First-principles data

When Si–N bond cleavage in SiF<sub>3</sub>-N(CH<sub>3</sub>)SiH<sub>3</sub> (a cluster model of SiCN) by HF together with H<sub>3</sub>O⁺ in aqueous solution (3 extra explicit H2O, [preassociated etchant] = 1 M, associative mechanism) is calculated with PBE0-D3(BJ)/SMD//B3LYP-D4 (remark: this method missed its lab check; the change with temperature is unreliable; rough, as its top isn't a saddle; ωB97M-V's Si-N barriers are far below those from measured etch rates), the log10 of the reaction rate per bond in 1/s from the Eyring equation at 80 °C with the preassociated etchant complex at 1 M is 3.0. When the aqueous cleavage of the Sn-O bond of Sn(CH3)(OH)2-OSn(OH)2CH3 (a cluster model of a tin-oxo resist) by HF with H3O⁺ (route starting with metal binding of the new group, in 1 M pre-associated etchant with 3 extra explicit solvent waters) is calculated with r2SCAN-D4/SMD//B3LYP-D4 (remark: this method missed its lab check; the change with temperature is unreliable; the metal has fewer neighbors than in many solids, so may react far more easily than its film; the metal may hold too few waters; ωB97M-V's barriers on metals are below measured ones; forms with a further bridge, which can be much lower, were left out), the log10 of the reaction rate per bond in 1/s from the Eyring equation at 80 °C with the preassociated etchant complex at 1 M is 8.2. We ran LC-ωPBE-D3(BJ)/SMD//B3LYP-D4 on the reaction of H<sub>3</sub>O⁺(aq) with the SiGe model cluster GeH(SiH<sub>3</sub>)<sub>2</sub>-OH that hydrolyzes the Ge–O bond (3 additional explicit water molecules, 1 M etchant, associative mechanism) (remark: this method missed its lab check; the change with temperature is unreliable) and found that its log₁₀(k<sub>TST</sub>/s⁻¹) per bond (80 °C, [etchant] = 1 M) is 7.5 and its log₁₀(k<sub>TST</sub>/s⁻¹) per bond (160 °C, [etchant] = 1 M) is 7.0. We ran r2SCAN-D4/SMD//B3LYP-D4 on F⁻ attack on a Ti(OH)<sub>3</sub>-OTi(OH)<sub>3</sub> cluster representing TiO<sub>2</sub> with Ti–O bond rupture in aqueous medium (2 additional explicit water molecules, 1 M etchant, pathway in which the metal first binds the incoming group) (remark: this method missed its lab check; the change with temperature is unreliable; the metal has fewer neighbors than in many solids, so may react far more easily than its film; the metal may hold too few waters; ωB97M-V's barriers on metals are below measured ones; forms with a further bridge, which can be much lower, were left out) and found that its log₁₀(k<sub>TST</sub>/s⁻¹) per bond (80 °C, [etchant] = 1 M) is 7.3. We ran r2SCAN-D4/SMD//B3LYP-D4 on the aqueous cleavage of the Si-O bond of Si(OH)3-OPO(OH)2 (a cluster model of phosphosilicate glass) by HF with H3PO4 (3 extra explicit H2O, [preassociated etchant] = 1 M, associative mechanism) (remark: this method missed its lab check; the change with temperature is unreliable) and found that its log10 of the reaction rate per bond in 1/s from the Eyring equation at 80 °C with the preassociated etchant complex at 1 M is 7.1 and its log10 of the reaction rate per bond in 1/s from the Eyring equation at 160 °C with the preassociated etchant complex at 1 M is 6.6. We ran LC-ωPBE-D3(BJ)/SMD//B3LYP-D4 on OH⁻-induced splitting of Si(OH)<sub>3</sub>-OSi(OH)<sub>2</sub>F (SiO<sub>2</sub> model cluster) at its Si–O bond under aqueous conditions (3 additional explicit water molecules, 1 M etchant, associative mechanism) (remark: this method missed its lab check; the change with temperature is unreliable) and found that its log₁₀(k<sub>TST</sub>/s⁻¹) per bond (80 °C, [etchant] = 1 M) is 2.7. When the Ge(OH)<sub>2</sub>F-GeH<sub>3</sub> + H<sub>2</sub>O<sub>2</sub> reaction in water (Ge–Ge bond oxidation, Ge cluster model) (3 additional explicit water molecules, 1 M etchant, stepwise oxidation) is calculated with PBE0-D3(BJ)/SMD//B3LYP-D4 (remark: this method missed its lab check; the change with temperature is unreliable; ωB97M-V's barriers for Ge and SiGe are far above those from measured etch rates), the log₁₀(k<sub>TST</sub>/s⁻¹) per bond (80 °C, [etchant] = 1 M) is -3.5.